formula; space group; case; functional; remark; result
Al5NAs2Sb2; Cm; at 2 GPa; MS-B86bl; -; density of states within about 0.2 eV of the Fermi level 0.074 states/eV per atom
monoclinic MgCd2Te3; C2; +3% shear, axes [100] and [010]; HISS+SOC; -; "calculated smallest direct gap 1.784 eV; hole mass (harmonic mean over directions) 0.381 m_e"
orthorhombic ordered Hf0.75Ti0.25O2; Cmmm; -; GW (G0W0 from r2SCAN); -; calculated band gap 3.2 eV
BaSrPt2Ge6; Amm2; -; HSEsol; -; volume 20 Å³ per atom
orthorhombic WRuCoSi3; Pmm2; -; WC; doubtful: it includes the strain energy of another functional's geometry; formation energy -0.3 eV per atom
orthorhombic CaLaInSn; Amm2; -; PBEsol; -; formation energy -0.7 eV per atom
trigonal AgLi2AcBi2; P-3m1; -; SevenNet-0 (machine-learned potential); -; formation energy -0.6 eV per atom
trigonal Sn6Ge5Si; P3m1; -; PBEsol; -; density of states within about 0.4 eV of the Fermi level 0.190 states/eV per atom
rhombohedral MgSc2S4; R-3m; -; rev-vdW-DF2; -; mean electron effective mass 1.42 electron masses
tetragonal Mg2Mo4NiRh5; I4/mmm; under biaxial strain of -1% in the (001) plane; PET-OMat-S (machine-learned potential); -; volume 15 Å³ per atom
TaPt4S7Se3; P3m1; +6.75% shear strain between [1-100] and [0001]; HSE06+D3(BJ); -; calculated band gap 0.0 eV
triclinic ScGaNb2O8; P-1; +4.5% biaxial strain parallel to (010), zero out-of-plane strain; HSE06; -; calculated smallest direct gap 4.367 eV